DFT results

Task: estimate the vdW-DF3-opt1 result for neutral Au$_{\mathrm{i}}$ in Sr$_2$Au$_2$Ge$_3$ (space group P2$_1$/m) (28-atom cell, chemical potentials of the pure elements) (remark: doubtful: it includes the strain energy of another functional's geometry).
Answer: defect formation energy 0.70 eV